Computed values

crystal; system; theory; remark; result
atomic F overlayer on the Al-Ru co-terminated (110) face of RuAl; 1.01 nm² cell; RPBE//rev-vdW-DF2; "not checked against measurements; at best metastable in rev-vdW-DF2"; mean formation energy per adsorbate (11.8 per nm², against F2(g)) -3.08 eV
atomic O adlayer on the Al/Cu-terminated θ-CuAl₂(101) surface; 1.41 nm² cell; rev-vdW-DF2; "not checked against measurements; the surface itself rearranges; lies above a mixture of thinner and denser layers in rev-vdW-DF2"; "mean formation energy per adsorbate (6.4 per nm², against O2(g)) -4.07 eV; mean formation energy per adsorbate (8.5 per nm², against O2(g)) -4.23 eV; mean formation energy per adsorbate (10.7 per nm², against O2(g)) -4.25 eV"